Simulation summary

oxygen vacancy in amorphous InGaZnO₄, simulation cell of 168 atoms, sample ID 4 | HSE06 (relaxed in HSE06) + transition-state theory with r2SCAN prefactors (remark: a learned potential made the glass; not checked against measurements) | activation energy of the defect diffusion coefficient, charge +2, 100–400 °C: 1.50 eV | log10 D0 (cm²/s), q = +2, 100–400 °C: -1.0